First-principles data

According to DFT (r2SCAN), ErCoC in P4₂/mmc has a plasma frequency of 1.03 eV, a rms Fermi velocity of 1.55 ×10⁵ m/s, a resistivity times mean free path of 76.0 ×10⁻¹⁶ Ω m², a lowest plasma frequency of 0.92 eV, a highest plasma frequency of 1.07 eV and a resistivity times mean free path along best axis of 72.8 ×10⁻¹⁶ Ω m².
According to DFT (r2SCAN), CsGd2Cu3S5 in Cmcm has a nearest neighbours (Cu–S) of 2.21 Å, a nearest neighbours (Gd–S) of 2.73 Å and a nearest neighbours (Cs–S) of 3.43 Å.
At the hybrid DFT (HSE06) level, KCaP in P4/nmm shows a theoretical least direct gap of 2.68 eV and a theoretical band gap with spin-orbit coupling of 2.47 eV.
According to DFT (r2SCAN), MgPdGa₅ in P4/mmm has a bulk modulus of 77 GPa.
According to r2SCAN+U, Ca2MnV2O8·2H2O in P-1 has a magnetisation of 0.28 T.
At the DFT (r2SCAN) level, Ba₄Ru₃O₁₀ in I4/mmm shows a magnetic moment of 0.4 μB per atom.
At the DFT (r2SCAN) level, TaMnAl in Imma shows an elastic constant (C11) of 324 GPa, an elastic constant (C12) of 58.2 GPa, an elastic constant (C13) of 66.9 GPa, an elastic constant (C22) of 328 GPa, an elastic constant (C23) of 61.6 GPa and an elastic constant (C33) of 315 GPa.
At the DFT (r2SCAN) level, AgB4O6F in C2 shows a theoretical gap slope with log volume of 0.00 eV and a theoretical least direct gap slope with log volume of 0.00 eV.
At the DFT (r2SCAN) level, W2Ir9Pd in P4/mmm shows a mean Bader basin volume (W) of 11.7 Å³, a mean Bader basin volume (Ir) of 15.2 Å³ and a mean Bader basin volume (Pd) of 13.4 Å³.
According to r2SCAN shifted to the HSE06 gap, CaTi2SnO6 in Amm2 has a refractive index at long wavelengths of 2.20, an electronic permittivity of 4.83, a refractive index at 589 nm of 2.28, a birefringence at long wavelengths of 0.050, a birefringence at 589 nm of 0.050 and a Abbe number of 18.
According to r2SCAN+rVV10, Tl3Sr2NpSe6 in C2/m has a site moments (Np) of 2.68 μB.
According to r2SCAN+rVV10, K3Ta2AsSe11 in Cc has an electrons per atom (filled shells, Se 4p) of 4.4 and a band centre from the valence band top (filled shells, Se 4p) of -2.37 eV.